| Compound | Space group | Case | experiment | Method | Magnetic moment per atom [μB per atom] |
|---|---|---|---|---|---|
| V2Al2BaO8 | P-3 | constrained to the BaAl2Zr2O8 lattice | - | PBEsol+U | 0.15 |
| Mn3Ge | Pm-3m | uniaxial strain ε = -1.5% along [001] | unstrained Mn3Ge (D0_22, I4/mmm): saturation moment per atom = 0.23 μB (298 K, composition Mn3.4Ge) | GGA-PBEsol | 1.25 |